r2SCAN meta-GGA run on CsCl-type NiAl(110) with a thin melt-quenched SiOCH cap, layer of 61 atoms per nm², mean of 2 samples, 93 Å² surface cell (remark: a learned potential made the layer) finished: mean Al-C bond length between added atoms and substrate = 2.16 Å, mean Al-O bond length between added atoms and substrate = 1.84 Å, mean Al-Si bond length between added atoms and substrate = 2.69 Å, mean Ni-C bond length between added atoms and substrate = 2.17 Å, mean Ni-H bond length between added atoms and substrate = 1.65 Å
r2SCAN meta-GGA run on NiAl (110) face, CsCl-type, carrying 7.5 deposited carbon atoms per square nanometre, put down at random and annealed, mean of 2 samples, 93 Å² surface cell finished: mean Al-C bond length between added atoms and substrate = 2.08 Å, mean Ni-C bond length between added atoms and substrate = 2.01 Å